r2SCAN+rVV10 run on H₂O₂–graphene adsorption complex (freestanding sheet), molecular adsorption, coverage 0.77 nm⁻² finished: shortest adsorbate-surface H(ads)···C(surf) contact (non-bonded) = 2.43 angstrom, largest change in oxygen-hydrogen bond length on adsorption = 0.004 angstrom, largest change in O-O bond length on adsorption = 0.000 angstrom
r2SCAN+rVV10 run on CH₄ adsorbed on CH₃-terminated Si(111), with one CH₃ on each top Si atom, molecular adsorption, coverage 0.87 nm⁻² finished: shortest adsorbate-surface H(ads)···C(surf) contact (non-bonded) = 3.20 angstrom, largest change in carbon-hydrogen bond length on adsorption = 0.001 angstrom